{"formula": "gas-phase reaction TiMe4 + H2S → TiMe3(SH) + CH4", "xc": "r2SCAN-D4//PBE0-D3(BJ)", "remark": "not checked against measurements", "reaction enthalpy at 298 K [kJ mol⁻¹]": -139.7}
{"formula": "gas-phase formation of In(C₂H₅)(CH₃)₂ and Zn(C₂H₅)(CH₃) from In(CH₃)₃ and Zn(C₂H₅)₂ via ligand exchange", "xc": "r2SCAN-D4//ωB97X-D3(BJ)", "remark": "not checked against measurements", "enthalpy of reaction at 298 K [kJ mol⁻¹]": -4.6}
{"formula": "gas-phase reaction Ru(EtCp)2 + HF → Ru(EtCp)F + EtCpH", "xc": "ωB97M(2)//PBE0-D3(BJ)", "remark": "not checked against measurements", "reaction enthalpy at 298 K [kJ mol⁻¹]": 276.3}
{"formula": "gas-phase formation of MoO₂(C₂H₅)I and Zn(C₂H₅)I from MoO₂I₂ and Zn(C₂H₅)₂ via ligand exchange", "xc": "CCSD(T)//ωB97X-D3(BJ)", "remark": "not checked against measurements", "enthalpy of reaction at 298 K [kJ mol⁻¹]": -56.3}
{"formula": "gas-phase reaction Sb(OMe)3 + NH3 → Sb(NH2)(OMe)2 + MeOH", "xc": "CCSD(T)//PBE0-D3(BJ)", "remark": "not checked against measurements", "reaction enthalpy at 298 K [kJ mol⁻¹]": 31.3}
{"formula": "gas-phase oxidative addition of Si₂H₆ to [Rh(acac)(cod)] to give [Rh(SiH₃)₂(acac)(cod)]", "case": "acac: acetylacetonate, cod: 1,5-cyclooctadiene", "xc": "PW6B95-D3(BJ)//ωB97X-D3(BJ)", "remark": "the same calculation in ωB97M-V missed its lab check on transition metals' reaction enthalpies", "enthalpy of reaction at 298 K [kJ mol⁻¹]": -33.7}
{"formula": "reaction of InCl₃ with N₂H₄ to form In(NH₂NH)Cl₂ and HCl in the gas phase", "xc": "r2SCAN-D4//ωB97X-D3(BJ)", "enthalpy of reaction at 298 K [kJ mol⁻¹]": 91.6}
{"formula": "the gas-phase reaction W(OEt)5 → WH(OEt)4 + MeCHO", "xc": "ωB97M-V//PBE0-D3(BJ)", "remark": "not checked against measurements", "reaction enthalpy at 298 K [kJ mol⁻¹]": 174.2, "ΔrG (298 K, 1 bar) [kJ mol⁻¹]": 118, "ΔrG (500 K, 1 bar) [kJ mol⁻¹]": 79, "ΔrG (700 K, 1 bar) [kJ mol⁻¹]": 40}
{"formula": "reaction of TiCl₄ with CH₃OH to form Ti(CH₃O)Cl₃ and HCl in the gas phase", "xc": "PBE0-D3(BJ)//ωB97X-D3(BJ)", "remark": "the same calculation in ωB97M-V missed its lab check on transition metals' reaction enthalpies", "enthalpy of reaction at 298 K [kJ mol⁻¹]": -16.5}
{"formula": "gas-phase reaction Co(tmeda)Cl2 → Co(CH3N(CH2)CH2CH2N(CH3)CH3)Cl + HCl", "case": "tmeda: tetramethylethylenediamine", "xc": "RPBE//PBE0-D3(BJ)", "remark": "not checked against measurements; a ground state's spin is unsure", "reaction enthalpy at 298 K [kJ mol⁻¹]": 200.5}
{"formula": "gas-phase reaction WMe6 + H2O → WMe5(OH) + CH4", "xc": "r2SCAN-D4//PBE0-D3(BJ)", "remark": "not checked against measurements", "reaction enthalpy at 298 K [kJ mol⁻¹]": -144.3}
{"formula": "the gas-phase reaction cyclo[CH(CH3)CH2CH2CH2CH2CH2] → cyclo[C(CH3)CH2CH2CH2CH2CH2] + H", "xc": "optB88-vdW//PBE0-D3(BJ)", "remark": "not checked against measurements", "reaction enthalpy at 298 K [kJ mol⁻¹]": 391.2}
{"formula": "gas-phase formation of HfHCl₃ and SiHCl₃ from HfCl₄ and SiH₂Cl₂ via ligand exchange", "xc": "PW6B95-D3(BJ)//ωB97X-D3(BJ)", "remark": "not checked against measurements", "enthalpy of reaction at 298 K [kJ mol⁻¹]": 106.2}
{"formula": "gas-phase reaction Te(NEt2)2 → Te(NHEt)(NEt2) + C2H4", "xc": "PBE0-D3(BJ)", "remark": "not checked against measurements", "reaction enthalpy at 298 K [kJ mol⁻¹]": 87.3, "ΔS_rxn at 298 K and 1 bar [J/(mol K)]": 172}
{"formula": "gas-phase reaction Ta(NtBu)(OtBu)3 → Ta(NtBu)(OH)(OtBu)2 + Me2C=CH2", "xc": "ωB97M-V//PBE0-D3(BJ)", "remark": "not checked against measurements", "reaction enthalpy at 298 K [kJ mol⁻¹]": 78.2, "ΔrG (298 K, 1 bar) [kJ mol⁻¹]": 18, "ΔrG (500 K, 1 bar) [kJ mol⁻¹]": -26, "ΔrG (700 K, 1 bar) [kJ mol⁻¹]": -70}
{"formula": "the gas-phase abstraction Ir(MeCp)(chd) + H → Ir(cyclo[CH2CHCHCHCHCH])(MeCp) + H2", "case": "chd: 1,3-cyclohexadiene", "xc": "PW6B95-D3(BJ)//ωB97X-D3(BJ)", "remark": "the same calculation in ωB97M-V missed its lab check on transition metals' reaction enthalpies", "enthalpy of reaction at 298 K [kJ mol⁻¹]": -65.1}